{"formula": "Si(111) with a single hydrogen atom chemisorbed on each first-layer silicon atom", "case": "etch step (*Si)3Si(OH) + H2O(g) → (*Si)2Si(OH)2 + *SiH (H2O breaking the Si-Si back bond), 1.15 nm² cell", "xc": "r2SCAN+rVV10", "remark": "not checked against measurements", "energy of adsorption before reaction (negative = favourable) [eV]": -0.46, "E_rxn (product minus isolated reactants) [eV]": -0.19}
{"formula": "α-cristobalite SiO2(101) surface with 2.4 trimethylsiloxy groups/nm² and 2.4 OH/nm²", "case": "etch step (*O)Si(CH3)3 + COF2(g) → (*O)SiF(CH3)2 + CH3(COF)(g) (COF2 replacing CH3), 1.63 nm² cell", "xc": "r2SCAN+rVV10", "remark": "not checked against measurements", "adsorption energy of the reactant in the initial state, negative when bound [eV]": -0.36, "reaction energy ΔE = E(separated products) − E(separated reactants) [eV]": -1.93, "overall reaction energy at the most favorable site found, separated reactants to separated products [eV]": -2.22, "ΔE from separated reactants to adsorbed products, prior to desorption [eV]": -2.55}